formula	symmetry	theory	result	experiment
FrRbTl2Cl8	I-4	hybrid DFT (HSE06)	calculated minimum vertical gap between the valence and conduction bands 3.84 eV; calculated band gap with SOC 3.79 eV; calculated minimum vertical band gap in the presence of SOC 3.79 eV	-
monoclinic CeSeCl	P21/c	hybrid DFT (HSE06)	calculated minimum vertical gap between the valence and conduction bands 3.24 eV	-
monoclinic Sr3Mn2VO9 (strontium manganese vanadium oxide)	P2/c	hybrid DFT (HSE06)	calculated minimum vertical gap between the valence and conduction bands 1.30 eV	-
monoclinic Fr4AmO5 (francium americium oxide)	C2	hybrid DFT (HSE06)	calculated minimum vertical gap between the valence and conduction bands 2.18 eV	-
monoclinic TlCrS2 (thallium chromium sulfide)	P21/m	DFT (r2SCAN)	calculated minimum vertical gap between the valence and conduction bands 0.93 eV; calculated band gap with SOC 0.67 eV	-
Ge2BrCl3	C2/m	hybrid DFT (HSE06)	calculated minimum vertical gap between the valence and conduction bands 3.43 eV; calculated band gap with SOC 3.42 eV	-
spinel MnYb2S4	-	hybrid DFT (HSE06)	calculated minimum vertical gap between the valence and conduction bands 1.81 eV	-
Rb3MnF7	P4/mbm	hybrid DFT (HSE06)	calculated minimum vertical gap between the valence and conduction bands 4.16 eV	-
monoclinic C8H8OS	P21/c	hybrid DFT (HSE06)	calculated minimum vertical gap between the valence and conduction bands 2.78 eV; calculated band gap with SOC 2.75 eV	-
monoclinic Mn4(C2O4)(PO4)2·2H2O	P21/c	hybrid DFT (HSE06)	calculated minimum vertical gap between the valence and conduction bands 3.72 eV	-
C14H28CoNa2O20	P-1	hybrid DFT (HSE06)	calculated minimum vertical gap between the valence and conduction bands 3.73 eV	-
orthorhombic CaNiSbO9P2	Pnma	r2SCAN+U	calculated minimum vertical gap between the valence and conduction bands 0.88 eV; calculated band gap with SOC 0.32 eV	-
orthorhombic MgPd3O6 (magnesium palladium oxide)	Cmmm	hybrid DFT (HSE06)	calculated minimum vertical gap between the valence and conduction bands 1.34 eV; calculated band gap with SOC 1.33 eV	-
trigonal LiScPuCl6 (lithium scandium plutonium chloride)	P-31c	hybrid DFT (HSE06)	calculated minimum vertical gap between the valence and conduction bands 0.77 eV	-
monoclinic NaHBrCl	Cm	r2SCAN+rVV10	calculated minimum vertical gap between the valence and conduction bands 5.24 eV	-
orthorhombic BaIn2PaCl8 (barium indium protactinium chloride)	Pmmm	hybrid DFT (HSE06)	calculated minimum vertical gap between the valence and conduction bands 2.76 eV	-
monoclinic RbNa2In3Br6 (rubidium sodium indium bromide)	C2/m	r2SCAN+rVV10	calculated minimum vertical gap between the valence and conduction bands 2.70 eV	-
monoclinic CsLiFe2Br8 (cesium lithium iron bromide)	C2/m	hybrid DFT (HSE06)	calculated minimum vertical gap between the valence and conduction bands 2.93 eV	-
monoclinic AcCo4O8 (actinium cobalt oxide)	C2/m	r2SCAN+U	calculated minimum vertical gap between the valence and conduction bands 1.41 eV; calculated band gap with SOC 1.23 eV	-
tetragonal Cs3ZnCl5 (cesium zinc chloride)	I4/mcm	r2SCAN+rVV10	calculated minimum vertical gap between the valence and conduction bands 5.07 eV	-
trigonal CaInNpCl6 (calcium indium neptunium chloride)	P-31c	hybrid DFT (HSE06)	calculated minimum vertical gap between the valence and conduction bands 3.85 eV	-
tetragonal Ca2UF8 (calcium uranium fluoride)	I4/mmm	hybrid DFT (HSE06)	calculated minimum vertical gap between the valence and conduction bands 3.46 eV	-
VMnIrAl	F-43m	hybrid DFT (HSE06)	calculated minimum vertical gap between the valence and conduction bands 0.98 eV; calculated band gap with SOC 0.49 eV; calculated minimum vertical band gap in the presence of SOC 0.92 eV	-
triclinic C9H11FN2O3	P-1	hybrid DFT (HSE06)	calculated minimum vertical gap between the valence and conduction bands 4.12 eV; calculated band gap with SOC 4.12 eV	-
trigonal Ra3ZnNb2O9 (radium zinc niobium oxide)	P-3m1	hybrid DFT (HSE06)	calculated minimum vertical gap between the valence and conduction bands 4.51 eV; calculated band gap with SOC 4.27 eV; calculated minimum vertical band gap in the presence of SOC 4.32 eV	-
orthorhombic Pb2NiNpO8 (lead nickel neptunium oxide)	Cmmm	hybrid DFT (HSE06)	calculated minimum vertical gap between the valence and conduction bands 2.63 eV	-
CuBr	P63/mmc	DFT (r2SCAN)	calculated minimum vertical gap between the valence and conduction bands 0.83 eV	CuBr (zinc blende, F-43m): band gap 3.05 eV (298 K)
monoclinic Yb2RhIrO6 (ytterbium rhodium iridium oxide)	C2/m	hybrid DFT (HSE06)	calculated minimum vertical gap between the valence and conduction bands 2.00 eV	-
monoclinic Tl2RbBrF2	P21/m	hybrid DFT (HSE06)	calculated minimum vertical gap between the valence and conduction bands 4.13 eV; calculated band gap with SOC 3.61 eV; calculated minimum vertical band gap in the presence of SOC 3.87 eV	-
tetragonal Tl2CuNiF6 (thallium copper nickel fluoride)	P4/mmm	hybrid DFT (HSE06)	calculated minimum vertical gap between the valence and conduction bands 2.17 eV; calculated band gap with SOC 2.17 eV	-
monoclinic LiLaC2O6	C2/c	hybrid DFT (HSE06)	calculated minimum vertical gap between the valence and conduction bands 7.00 eV; calculated band gap with SOC 6.89 eV	-
CsMnBr2Cl	P4/mmm	hybrid DFT (HSE06)	calculated minimum vertical gap between the valence and conduction bands 4.50 eV	-